crystal & space group & theory & bulk modulus [GPa] & experiment \\
\hline
LiHgC$_{12}$ & No. 191 & PBEsol & 95 & - \\
hexagonal lithium iodide & - & PBEsol & 16 & LiI (Fm-3m): bulk modulus = 18.83 GPa (298 K, adiabatic) \\
ZnAl2P2I2 & C2 & MACE-MPA-0 (machine-learned potential) & 20 & - \\
Al$_6$P$_2$NAs$_3$ & No. 157 & MACE-MPA-0 (machine-learned potential) & 86 & - \\
copper & No. 225 & AM05 & 164 & bulk modulus = 137 GPa (fcc, 298 K) \\
ordered AuInSe$_{0.5}$S$_{1.5}$ & No. 5 & r2SCAN & 23 & - \\
ordered YSc$_{1.5}$In$_{0.5}$N$_3$ & No. 156 & SevenNet-l3i5 (machine-learned potential) & 178 & - \\
HgZnSe2 & P63mc & r2SCAN & 56 & - \\